Crystal & Method & Remark & Result \\
\hline
delafossite PtCoO$_{2}$(0001)/hexagonal CuAlO$_{2}$(11$\bar{2}$0) interface & r²SCAN+rVV10 & this method failed a lab check: work of separation & work of separation 2.68 J/m² \\
Pbcn FeAl3Si2(100) on P-3m1 TiS2(0001) & r²SCAN+rVV10 & this method failed a lab check: work of separation & work of separation 0.94 J/m² \\
Rh(111) bonded to ThO$_{2}$(111) (fluorite type) & r²SCAN+rVV10 & this method failed a lab check: a work of adhesion's change between two substrates & work of separation 1.40 J/m²; work of adhesion (at most twice the metal's surface energy) 1.40 J/m²; contact angle 118 degrees \\
tetragonal Co$_{2}$B(101)/cubic CaS(100) interface & r²SCAN+rVV10 & this method failed a lab check: work of separation & work of separation 1.37 J/m² \\
P63/mmc TaS2(0001) on Fm-3m LaSb(100) & r²SCAN+rVV10 & - & work of separation 0.90 J/m²; shortest distance across 2.56 Å; contact potential 2.27 eV \\
chalcopyrite CuAlTe$_{2}$(110)/orthorhombic BiInO$_{3}$(010) interface & r²SCAN+rVV10 & - & work of separation 1.28 J/m²; shortest distance across 1.77 Å; interface dipole 0.94 eV \\
P63/mmc Pt2Si3(0001) on Pm-3m Cu3Au(111) & r²SCAN+rVV10 & - & work of separation 2.57 J/m²; shortest distance across 2.29 Å; contact potential -0.30 eV \\
C2/c Ta2O5(100) on Pmc21 InGaN2(010) [wurtzite (10-10)] & r²SCAN+rVV10 & - & work of separation 1.28 J/m²; shortest distance across 2.12 Å; interface dipole 1.06 eV \\
hexagonal Sr(0001)/fcc Th(111) interface & r²SCAN+rVV10 & - & work of separation 1.21 J/m²; shortest distance across 3.56 Å; contact potential -0.76 eV \\
I41/amd In2S3(001) on Pm-3m CsPbCl3(100) & r²SCAN+rVV10 & - & work of separation 0.49 J/m²; shortest distance across 2.69 Å; interface dipole 0.83 eV \\
tetragonal Rb$_{2}$HgO$_{2}$(001)/tetragonal HfO$_{2}$(001) interface & r²SCAN+rVV10 & - & work of separation 0.22 J/m²; shortest distance across 3.01 Å; interface dipole -0.82 eV \\
bilayer of TeO$_{2}$ & r²SCAN+rVV10 & - & work of separation 0.436 J/m²; shear stiffness 37.0 GPa/nm; gap between the layers' outermost nuclei 2.075 Å \\